{"formula": "orthorhombic As1 Rh5 Zr2", "sg": "Pbam", "xc": "r²SCAN", "absolute value of the nuclear quadrupole coupling constant of arsenic [MHz]": 60.7, "max. NQR freq. (As) [MHz]": 32.5}
{"formula": "tetragonal Cr1 Mo2 Si1", "sg": "P42/mmc", "xc": "r²SCAN", "absolute value of the nuclear quadrupole coupling constant of chromium [MHz]": 6.61, "max. NQR freq. (Cr) [MHz]": 3.30, "principal component of the electric field gradient at the silicon site [×10²¹ V/m²]": 1.82, "η of the EFG at Si": 0.44}
{"formula": "triclinic Al1 Cs1 O8 Si3", "sg": "P-1", "xc": "r²SCAN", "absolute value of the nuclear quadrupole coupling constant of aluminum [MHz]": 3.23, "max. NQR freq. (Al) [MHz]": 0.884}
{"formula": "hexagonal As2 Ru3 Sc3 Si1", "sg": "P-62m", "xc": "r²SCAN", "absolute value of the nuclear quadrupole coupling constant of ruthenium [MHz]": 21.9, "max. NQR freq. (Ru) [MHz]": 6.44, "principal component of the electric field gradient at the silicon site [×10²¹ V/m²]": -1.55, "η of the EFG at Si": 0.00, "principal component of the electric field gradient at the arsenic site [×10²¹ V/m²]": -9.30, "η of the EFG at As": 0.00}
{"formula": "cubic Ba2 Co1 Np1 O6", "sg": "Fm-3m", "xc": "r²SCAN+U", "absolute value of the nuclear quadrupole coupling constant of cobalt [MHz]": 100, "max. NQR freq. (Co) [MHz]": 21.5, "principal component of the electric field gradient at the oxygen site [×10²¹ V/m²]": 3.80, "η of the EFG at O": 0.08, "absolute value of the nuclear quadrupole coupling constant of oxygen [MHz]": 2.35, "max. NQR freq. (O) [MHz]": 0.705}
{"formula": "Fr2SeBr4Cl2", "sg": "I4/mmm", "xc": "r²SCAN+rVV10", "absolute value of the nuclear quadrupole coupling constant of bromine [MHz]": 359, "max. NQR freq. (Br) [MHz]": 179, "principal component of the electric field gradient at the chlorine site [×10²¹ V/m²]": 21.7, "η of the EFG at Cl": 0.00, "absolute value of the nuclear quadrupole coupling constant of chlorine [MHz]": 42.9, "max. NQR freq. (Cl) [MHz]": 21.5}
{"formula": "tetragonal La2 N1 V1 Zn1", "sg": "P4/mmm", "xc": "r²SCAN", "absolute value of the nuclear quadrupole coupling constant of vanadium [MHz]": 19.8, "max. NQR freq. (V) [MHz]": 4.24, "principal component of the electric field gradient at the zinc site [×10²¹ V/m²]": 1.08, "η of the EFG at Zn": 0.00, "absolute value of the nuclear quadrupole coupling constant of zinc [MHz]": 3.19, "max. NQR freq. (Zn) [MHz]": 0.956}
{"formula": "tetragonal Al5 Ru1 Zr1", "sg": "P4/mmm", "xc": "r²SCAN", "absolute value of the nuclear quadrupole coupling constant of ruthenium [MHz]": 0.716, "max. NQR freq. (Ru) [MHz]": 0.215}
{"formula": "tetragonal Ca1 F8 Sr1 Zn2", "sg": "I-4", "xc": "r²SCAN", "absolute value of the nuclear quadrupole coupling constant of calcium [MHz]": 0.435, "max. NQR freq. (Ca) [MHz]": 0.093}
{"formula": "KSrFeAmO6", "sg": "F-43m", "xc": "r²SCAN+U", "absolute value of the nuclear quadrupole coupling constant of strontium [MHz]": 4.29, "max. NQR freq. (Sr) [MHz]": 0.715, "principal component of the electric field gradient at the iron site [×10²¹ V/m²]": -5.14, "η of the EFG at Fe": 0.00, "principal component of the electric field gradient at the oxygen site [×10²¹ V/m²]": 7.54, "η of the EFG at O": 0.62}
{"formula": "Sc2ZrP", "sg": "Cmcm", "xc": "r²SCAN", "absolute value of the nuclear quadrupole coupling constant of zirconium [MHz]": 33.6, "max. NQR freq. (Zr) [MHz]": 9.81, "principal component of the electric field gradient at the phosphorus site [×10²¹ V/m²]": 1.74, "η of the EFG at P": 0.99}
{"formula": "RbNaOsO4", "sg": "I-4", "xc": "r²SCAN", "absolute value of the nuclear quadrupole coupling constant of sodium [MHz]": 0.395, "max. NQR freq. (Na) [MHz]": 0.197, "principal component of the electric field gradient at the oxygen site [×10²¹ V/m²]": 8.25, "η of the EFG at O": 0.48, "absolute value of the nuclear quadrupole coupling constant of oxygen [MHz]": 5.11, "max. NQR freq. (O) [MHz]": 1.47}
{"formula": "orthorhombic Ca1 Ir1 Mg1 Sn1", "sg": "Cmc21", "xc": "r²SCAN", "absolute value of the nuclear quadrupole coupling constant of magnesium [MHz]": 7.78, "max. NQR freq. (Mg) [MHz]": 2.33, "principal component of the electric field gradient at the tin site [×10²¹ V/m²]": 7.78, "η of the EFG at Sn": 0.21}
{"formula": "tetragonal Al2 As1 Y5", "sg": "I4/mcm", "xc": "r²SCAN", "absolute value of the nuclear quadrupole coupling constant of arsenic [MHz]": 44.6, "max. NQR freq. (As) [MHz]": 22.3}
{"formula": "CaRhPdGe2", "sg": "I-4m2", "xc": "r²SCAN", "absolute value of the nuclear quadrupole coupling constant of germanium [MHz]": 17.8, "max. NQR freq. (Ge) [MHz]": 2.79}
{"formula": "rhombohedral O3 Ti1 V1", "sg": "R3c", "xc": "r²SCAN+U", "absolute value of the nuclear quadrupole coupling constant of vanadium [MHz]": 1.60, "max. NQR freq. (V) [MHz]": 0.344, "principal component of the electric field gradient at the oxygen site [×10²¹ V/m²]": -2.72, "η of the EFG at O": 0.18, "absolute value of the nuclear quadrupole coupling constant of oxygen [MHz]": 1.68, "max. NQR freq. (O) [MHz]": 0.502}
{"formula": "Sc2Cu3Si", "sg": "P63/mmc", "xc": "r²SCAN", "absolute value of the nuclear quadrupole coupling constant of copper [MHz]": 14.4, "max. NQR freq. (Cu) [MHz]": 7.25, "principal component of the electric field gradient at the silicon site [×10²¹ V/m²]": 1.03, "η of the EFG at Si": 0.00}
{"formula": "VRh6Ga", "sg": "P4/mmm", "xc": "r²SCAN", "absolute value of the nuclear quadrupole coupling constant of gallium [MHz]": 4.05, "max. NQR freq. (Ga) [MHz]": 2.03}
{"formula": "cubic antiperovskite Mn3InN", "xc": "r²SCAN", "absolute value of the nuclear quadrupole coupling constant of indium [MHz]": 44.2, "max. NQR freq. (In) [MHz]": 7.37, "principal component of the electric field gradient at the nitrogen site [×10²¹ V/m²]": -0.08, "η of the EFG at N": 0.00, "absolute value of the nuclear quadrupole coupling constant of nitrogen [MHz]": 0.041, "max. NQR freq. (N) [MHz]": 0.031}
{"formula": "SrVMoO6", "sg": "P1", "xc": "r²SCAN+U", "absolute value of the nuclear quadrupole coupling constant of vanadium [MHz]": 6.87, "max. NQR freq. (V) [MHz]": 1.47, "principal component of the electric field gradient at the molybdenum site [×10²¹ V/m²]": 11.8, "η of the EFG at Mo": 0.57, "absolute value of the nuclear quadrupole coupling constant of molybdenum [MHz]": 6.25, "max. NQR freq. (Mo) [MHz]": 1.78}
{"formula": "orthorhombic Cs1 Cu1 Se3 Zr1", "sg": "Cmcm", "xc": "r²SCAN+rVV10", "absolute value of the nuclear quadrupole coupling constant of copper [MHz]": 6.14, "max. NQR freq. (Cu) [MHz]": 3.13, "principal component of the electric field gradient at the zirconium site [×10²¹ V/m²]": 2.06, "η of the EFG at Zr": 0.71, "absolute value of the nuclear quadrupole coupling constant of zirconium [MHz]": 8.76, "max. NQR freq. (Zr) [MHz]": 2.43}
{"formula": "perovskite GdVO3", "xc": "r²SCAN+U", "absolute value of the nuclear quadrupole coupling constant of vanadium [MHz]": 7.91, "max. NQR freq. (V) [MHz]": 1.69}
{"formula": "monoclinic F4 O2 Zn2", "sg": "C2/m", "xc": "r²SCAN+rVV10", "absolute value of the nuclear quadrupole coupling constant of oxygen [MHz]": 8.83, "max. NQR freq. (O) [MHz]": 2.65}
{"formula": "monoclinic C8H10Cl2MnN4O2", "sg": "C2/c", "xc": "r²SCAN+rVV10", "absolute value of the nuclear quadrupole coupling constant of oxygen [MHz]": 9.13, "max. NQR freq. (O) [MHz]": 2.50, "principal component of the electric field gradient at the chlorine site [×10²¹ V/m²]": 4.43, "η of the EFG at Cl": 0.56, "absolute value of the nuclear quadrupole coupling constant of chlorine [MHz]": 8.75, "max. NQR freq. (Cl) [MHz]": 4.60}
{"formula": "monoclinic La1 Ru1 Zn2", "sg": "P21/m", "xc": "r²SCAN", "absolute value of the nuclear quadrupole coupling constant of ruthenium [MHz]": 154, "max. NQR freq. (Ru) [MHz]": 46.0, "principal component of the electric field gradient at the zinc site [×10²¹ V/m²]": 4.25, "η of the EFG at Zn": 0.60, "absolute value of the nuclear quadrupole coupling constant of zinc [MHz]": 12.5, "max. NQR freq. (Zn) [MHz]": 3.54}
{"formula": "triclinic Ba1 Cu2 Ge1 S3 Se1", "sg": "P1", "xc": "r²SCAN", "absolute value of the nuclear quadrupole coupling constant of germanium [MHz]": 5.33, "max. NQR freq. (Ge) [MHz]": 0.864, "principal component of the electric field gradient at the selenium site [×10²¹ V/m²]": 29.1, "η of the EFG at Se": 0.53}
{"formula": "tetragonal Ga4 Ge1 Sb2 Se1", "sg": "I-42m", "xc": "r²SCAN+rVV10", "absolute value of the nuclear quadrupole coupling constant of germanium [MHz]": 6.96, "max. NQR freq. (Ge) [MHz]": 1.16, "principal component of the electric field gradient at the antimony site [×10²¹ V/m²]": 3.30, "η of the EFG at Sb": 0.00, "absolute value of the nuclear quadrupole coupling constant of antimony [MHz]": 43.3, "max. NQR freq. (Sb) [MHz]": 13.0}
{"formula": "monoclinic Bi2 Cs2 S6 U1", "sg": "C2/m", "xc": "r²SCAN+rVV10", "absolute value of the nuclear quadrupole coupling constant of bismuth [MHz]": 42.2, "max. NQR freq. (Bi) [MHz]": 6.73}
{"formula": "orthorhombic B14 Mg1 Mn1", "sg": "Imma", "xc": "r²SCAN", "absolute value of the nuclear quadrupole coupling constant of manganese [MHz]": 72.0, "max. NQR freq. (Mn) [MHz]": 19.4}
{"formula": "NiHCl4", "sg": "P-1", "xc": "r²SCAN+U+rVV10", "absolute value of the nuclear quadrupole coupling constant of hydrogen [MHz]": 0.159, "max. NQR freq. (H) [MHz]": 0.121}
{"formula": "Cs2RbYBr6", "sg": "P21/c", "xc": "r²SCAN+rVV10", "absolute value of the nuclear quadrupole coupling constant of rubidium [MHz]": 4.32, "max. NQR freq. (Rb) [MHz]": 2.25, "principal component of the electric field gradient at the yttrium site [×10²¹ V/m²]": 0.88, "η of the EFG at Y": 0.45}
{"formula": "orthorhombic indium titanate (In2TiO5)", "sg": "Cmcm", "xc": "r²SCAN", "absolute value of the nuclear quadrupole coupling constant of titanium [MHz]": 22.0, "max. NQR freq. (Ti) [MHz]": 4.63}